Computed values

## Ga2O3 (amorphous), O atom (bonded to 3 Ga; 2.08 Å from the defect) at an O vacancy with one H 2.1 Å away (charge -1; as H on metal; the missing O was bonded to 3 Ga; the metals nearest to the vacant site are Ga at 1.4 Å, Ga at 1.6 Å, Ga at 2.2 Å, Ga at 3.2 Å and Ga at 3.6 Å)
r2SCAN results
remark: not checked against measurements; a learned potential made the glass; metals trap two of the electrons; without the cell's charged background, about 0.2 eV higher per unit of positive charge; with the core hole its sign may differ
initial-state O 1s binding-energy shift (relative to its element's mean in the defect-free film): 0.44 eV
initial-state O 1s binding-energy shift (relative to the same atom without the defect): 0.31 eV

## amorphous In-Ga-Zn oxide (In:Ga:Zn = 1:4:1), O atom (bonded to 3 Ga; 1.60 Å from the defect) at interstitial H (charge +1; as a hydroxyl; nearest metals Ga at 2.3 Å, Ga at 2.4 Å, Ga at 2.7 Å, Ga at 3.0 Å and Ga at 3.0 Å)
r2SCAN results
remark: not checked against measurements; a learned potential made the glass; without the cell's charged background, about 0.2 eV higher per unit of positive charge; with the core hole its sign may differ
initial-state O 1s binding-energy shift (relative to its element's mean in the defect-free film): 0.41 eV
initial-state O 1s binding-energy shift (relative to the same atom without the defect): 0.33 eV

## amorphous gallium-zinc oxide (1:5 Ga:Zn), O atom (bonded to 1 Ga and 2 Zn; 3.00 Å from the defect) at an O vacancy with one H 2.3 Å away (charge -1; as H on metal; the missing O was bonded to 1 Ga and 3 Zn; the metals nearest to the vacant site are Zn at 1.3 Å, Ga at 1.5 Å, Zn at 2.0 Å, Zn at 2.4 Å and Zn at 3.5 Å)
r2SCAN results
remark: not checked against measurements; a learned potential made the glass; metals trap two of the electrons, and in HSE06 such forms are almost never as stable as charge +1; without the cell's charged background, about 0.2 eV higher per unit of positive charge; with the core hole its sign may differ
initial-state O 1s binding-energy shift (relative to its element's mean in the defect-free film): -0.37 eV
initial-state O 1s binding-energy shift (relative to the same atom without the defect): 0.13 eV

## amorphous indium-zinc oxide (5:1 In:Zn), O atom (bonded to 2 In and 1 Zn; to 3 In and 1 Zn without the defect; 3.67 Å from the defect) at interstitial H (charge +1; as a hydroxyl; nearest metals In at 2.6 Å, In at 2.6 Å, In at 2.6 Å, In at 2.8 Å and Zn at 2.8 Å)
r2SCAN results
remark: not checked against measurements; a learned potential made the glass; includes a lasting rearrangement of the glass; without the cell's charged background, about 0.2 eV higher per unit of positive charge; with the core hole its sign may differ
initial-state O 1s binding-energy shift (relative to its element's mean in the defect-free film): -0.49 eV
initial-state O 1s binding-energy shift (relative to the same atom without the defect): -0.34 eV

## amorphous gallium-zinc oxide (1:2 Ga:Zn), O atom (bonded to 1 Ga and 3 Zn; 2.84 Å from the defect) at an O vacancy with one H 2.4 Å away (charge -1; as H on metal; the missing O was bonded to 1 Ga and 3 Zn; the metals nearest to the vacant site are Zn at 1.6 Å, Ga at 1.8 Å, Zn at 2.0 Å, Zn at 2.5 Å and Zn at 3.5 Å)
r2SCAN results
remark: not checked against measurements; a learned potential made the glass; metals trap two of the electrons, and in HSE06 such forms are almost never as stable as charge +1; without the cell's charged background, about 0.2 eV higher per unit of positive charge; with the core hole its sign may differ
initial-state O 1s binding-energy shift (relative to its element's mean in the defect-free film): 0.27 eV
initial-state O 1s binding-energy shift (relative to the same atom without the defect): -0.24 eV

## amorphous indium-zinc oxide (2:1 In:Zn), O atom (bonded to 3 In; 2.09 Å from the defect) at interstitial H (charge -1; as a hydroxyl; nearest metals In at 2.4 Å, In at 2.7 Å, In at 2.7 Å, In at 3.3 Å and In at 3.4 Å)
r2SCAN results
remark: not checked against measurements; a learned potential made the glass; it may ionize in a larger cell; metals trap two of the electrons, and in HSE06 such forms are almost never as stable as charge +1; without the cell's charged background, about 0.2 eV higher per unit of positive charge; with the core hole its sign may differ
initial-state O 1s binding-energy shift (relative to its element's mean in the defect-free film): -0.36 eV
initial-state O 1s binding-energy shift (relative to the same atom without the defect): 0.28 eV

## amorphous gallium-zinc oxide (5:1 Ga:Zn), O atom (bonded to 2 Ga and 1 Zn; 3.85 Å from the defect) at two interstitial H from a split H2 (charge 0; as one H on metal and a hydroxyl; the metals nearest to either H are Ga at 1.6 Å, Ga at 2.4 Å, Ga at 2.5 Å, Zn at 2.8 Å and Ga at 3.0 Å)
r2SCAN results
remark: not checked against measurements; a learned potential made the glass; with the core hole its sign may differ
initial-state O 1s binding-energy shift (relative to its element's mean in the defect-free film): 0.15 eV
initial-state O 1s binding-energy shift (relative to the same atom without the defect): 0.22 eV

## In2O3 (amorphous), O atom (bonded to 4 In; 2.80 Å from the defect) at interstitial H (charge -1; as H on metal; nearest metals In at 2.0 Å, In at 2.1 Å, In at 2.4 Å, In at 2.8 Å and In at 3.3 Å)
r2SCAN results
remark: not checked against measurements; a learned potential made the glass; usually not the lowest form at this charge; without the cell's charged background, about 0.2 eV higher per unit of positive charge; with the core hole its sign may differ
initial-state O 1s binding-energy shift (relative to its element's mean in the defect-free film): -0.37 eV
initial-state O 1s binding-energy shift (relative to the same atom without the defect): -0.12 eV